a-Al$_{2}$O$_{3}$ (7.2 OH/nm²), reaction [C5H7O2]* + MoCp2H2 → H* + [C5H7O2]MoH(C5H5)2 (MoCp2H2 = bis(cyclopentadienyl)dihydridomolybdenum) at a full inhibitor layer of acetylacetone (enol) (bound by Hacac + OH* → C5H7O2* + H2O; 3.6 per nm²), surface cell area 1.11 nm², p = 10 Pa by transition-state theory on rev-vdW-DF2//r2SCAN+rVV10 (remark: not checked against measurements; from a constrained structure, not a true saddle; one patch of a glass that a learned potential made; the slab has a lower form; with estimated vibrations) → log10[k(250 °C)/s⁻¹] for the adsorbed precursor state reacting -71.6
CH$_{3}$C(CH$_{2}$)CH$_{3}$ on Ir(111) by detailed balance with unit sticking on optB88-vdW//rev-vdW-DF2 (remark: the same calculation in rev-vdW-DF2 missed its lab check on binding energies) → log10 of the thermal desorption rate constant k$_{des}$ in s⁻¹ at 200 °C 4.6, log10 of the thermal desorption rate constant k$_{des}$ in s⁻¹ at 300 °C 6.8, log10 of the thermal desorption rate constant k$_{des}$ in s⁻¹ at 400 °C 8.4
cubic rocksalt (B1) GaN with 8.33% dysprosium substitution on the cation sublattice, zero pressure, one Ga$_{44}$Dy$_{4}$N$_{48}$ SQS by GGA-PBEsol (remark: not checked against measurements) → a-axis lattice constant 4.293 Å
dissociation of adsorbed HCOOH into adsorbed HCOO and H on Rh(111) with 1.9 preadsorbed Cp ligands per nm², simulation cell of 1.57 nm² in the surface plane by r2SCAN+rVV10//rev-vdW-DF2 (remark: the same calculation in rev-vdW-DF2 missed its lab check on clean surfaces' barriers; any barrier to entering the layer is left out; the slab's lower magnetic state isn't used) → saddle-point energy with respect to the gaseous reactant -0.64 eV
hydrolytic Si–N scission mediated by aqueous HF in a Si(NH$_{2}$)$_{3}$-NHSiH$_{3}$ cluster representing silicon nitride, explicit solvation by 3 further H2O, 1 mol dm⁻³ etchant, by an associative mechanism by PBE0-D3(BJ)/SMD//B3LYP-D4 (remark: this method missed its lab check) → free energy of the pre-reaction complex with respect to the isolated reactants at 25 °C -9.8 kJ mol⁻¹, first transition-state free energy referenced to the reactants at infinite separation (silicon–oxygen bond formation, 25 °C) 25.7 kJ mol⁻¹, Gibbs free energy at 25 °C of adduct intermediate Int1 referenced to the infinitely separated reactants 19.3 kJ mol⁻¹, ΔG of the second intermediate vs. separated reactants (adduct, 25 °C) -6.9 kJ mol⁻¹, Gibbs free energy of TS3 (H transfer) relative to the separated reactants at 25 °C 8.7 kJ mol⁻¹, relative free energy ΔG of the adduct INT3 at 25 °C with the separated reactants as reference -25.2 kJ mol⁻¹
otherwise H-covered Si(110), reaction SiHCl3(g) → SiHCl2* + Cl* (dissociative adsorption) at two bonded surface atoms (bare Si and bare Si), 1.25 nm² cell by HSE06-D3(BJ)//r2SCAN+rVV10 with a ωB97M-V cluster correction (remark: r2SCAN+rVV10 missed its lab check on barriers) → forward reaction barrier from the adsorbed state 0.23 eV, apparent barrier referenced to separated reactants -0.27 eV, barrier for the reverse reaction 2.21 eV, E$_{a}$,overall (largest energy increase from any state to a later one) 0.23 eV
Cu2O(100) with 5.6 bridging OH per nm² (a model of copper's native oxide), HfCl4 adsorbed on a full inhibitor layer of aniline (bound by aniline + OH* → C6H6N* + H2O; 4.2 per nm²), 1.43 nm² cell, gas at 10 Pa by transition-state theory on HSE06-D3(BJ)//r2SCAN+rVV10 (remark: not checked against measurements; the adsorbed precursor has a lower state, perhaps behind a barrier; with estimated vibrations) → log10 of the equilibrium site occupancy (fraction of sites) by the intact molecule at 250 °C, neglecting reactions -8.2
gas-phase electron-impact dissociative ionization e + NbOF → NbF⁺ + O + 2e by ωB97M-V//ωB97X-D3(BJ) (remark: not checked against measurements; unsure, as CCSD(T) disagrees) → 0 K thermochemical limit for the reaction 14.56 eV